Li4Ti11B6O12 (P321) / PBEsol, quasi-harmonic to first order / mean linear thermal expansivity at 300 K calculated with the PBEsol functional: 8.9 ppm/°C / average linear thermal expansion coefficient from 300 to 1000 K calculated with PBEsol: 11.2 ppm/°C / average Grüneisen parameter at 300 K (PBEsol): 1.59 / αV BT (300 K, PBEsol): 5.33 MPa/K
ScZr (C2/m) / PBEsol, quasi-harmonic to first order / mean linear thermal expansivity at 300 K calculated with the PBEsol functional: 6.9 ppm/°C / average linear thermal expansion coefficient from 300 to 1000 K calculated with PBEsol: 7.4 ppm/°C / average Grüneisen parameter at 300 K (PBEsol): 0.89
NaMgSb (P4/nmm) / PBEsol, quasi-harmonic to first order / mean linear thermal expansivity at 300 K calculated with the PBEsol functional: 25.2 ppm/°C / average Grüneisen parameter at 300 K (PBEsol): 1.44 / αV BT (300 K, PBEsol): 2.10 MPa/K
ScReAl (Imma) / PBEsol, quasi-harmonic to first order / mean linear thermal expansivity at 300 K calculated with the PBEsol functional: 8.2 ppm/°C / average linear thermal expansion coefficient from 300 to 1000 K calculated with PBEsol: 8.8 ppm/°C / average Grüneisen parameter at 300 K (PBEsol): 1.65 / αV BT (300 K, PBEsol): 3.78 MPa/K